First-principles data

rutile GeO2, substitutional Ag impurity at the Ge site, charge -1, spin 1, about D2h symmetry, nucleus: Ge with 6 O at 1.82 to 1.92 Å, 3.46 Å from the atom with the most spin, mean of 4 alike | r2SCAN on HSE06 geometries | C_Q(⁷³Ge) 28.7 MHz | net spin within the atom's Voronoi cell 0.002 electrons
AlN, substitutional Ge impurity at the Al site neighboring a substitutional Ge impurity at the Al site, charge -1, spin 1/2, about Cs symmetry, nucleus: Ge with 3 N at 2.02 to 2.04 Å, part of the defect, 2.81 Å from the atom with the most spin | DD-PBE0 on HSE06 geometries (remark: this charge is never the stable one) | C_Q(⁷³Ge) 46.4 MHz | net spin within the atom's Voronoi cell 0.094 electrons